| Compound | Space group | Method | Result |
|---|---|---|---|
| C10H22O4 | P21/c | r²SCAN+rVV10 | NN H–O separation 0.98 Å; NN C–H separation 1.09 Å |
| FeCu₂Ba₂O₆ | #12 | r²SCAN+U | NN Cu–O separation 1.82 Å; NN Fe–O separation 1.96 Å; NN Ba–O separation 2.66 Å |
| yaroshevskite (V₄Cu₉O₁₈Cl₂) | - | r²SCAN | NN V–O separation 1.66 Å; NN Cu–O separation 1.88 Å; NN Cu–Cl separation 2.58 Å |
| Ni₆Ca₂SiC | #166 | r²SCAN | NN Ni–C separation 1.89 Å; NN Ni–Si separation 2.33 Å; NN Ca–Ni separation 2.85 Å |
| SnTiZr₂ | #123 | r²SCAN | NN Zr–Sn separation 3.08 Å; NN Zr–Ti separation 3.08 Å |
| C16H16O5 | P21 | r²SCAN+rVV10 | NN H–O separation 0.98 Å; NN C–H separation 1.08 Å; NN C–O separation 1.22 Å; first-neighbor distance r(C–C) 1.36 Å |
| AuCuCs₂F₈ | #71 | r²SCAN+U | NN Cu–F separation 1.76 Å; NN Au–F separation 1.93 Å; NN Cs–F separation 3.00 Å |
| Hf2NiAsP | P63/mmc | r²SCAN | NN Ni–P separation 2.17 Å; NN Hf–As separation 2.67 Å |
| Al₄Ir₂NiLa | #166 | r²SCAN | NN Ni–Al separation 2.42 Å; NN Ir–Al separation 2.53 Å; NN La–Al separation 3.19 Å |
| C₁₆H₁₃NO₇Zn | #2 | r²SCAN+rVV10 | NN H–O separation 0.97 Å; NN H–C separation 1.08 Å; NN C–O separation 1.23 Å; first-neighbor distance r(C–C) 1.38 Å; NN N–C separation 1.38 Å; NN Zn–O separation 1.95 Å |
| GaMgCaLi | #216 | r²SCAN | NN Ca–Ga separation 3.03 Å; NN Li–Ca separation 3.03 Å; NN Li–Mg separation 3.03 Å |
| cubic FeVSb | - | r²SCAN | NN Fe–Sb separation 2.54 Å; NN V–Fe separation 2.54 Å |